Calculated properties

YFe3Si2 (11-21) [P6/mmm, #191] was studied in r²SCAN, where its work function equals 3.75 eV.

Within r²SCAN, TaNb4Fe4P4 (210) [I4/m, #87] is found to have a work function of 4.19 eV.

Zr3O (11-23) [R-3c, #167] was studied in r²SCAN, where its work function equals 3.68 eV.

Mn2Co3 (0001) [R-3m, #166] was studied in r²SCAN, where its work function equals 3.71 eV.

MnFe2 (211) [Fd-3m, #227] was studied in r²SCAN, where its work function equals 3.96 eV.

LaPd5 (21-30) [P6/mmm, #191] was studied in r²SCAN, where its work function equals 3.90 eV.

Within r²SCAN, the (103) surface of BiZr2O2 [I4/mmm] is found to have a work function of 3.52 eV.

LaMnCoSi2 (102) [P4/nmm, #129] was studied in r²SCAN, where its work function equals 3.95 eV.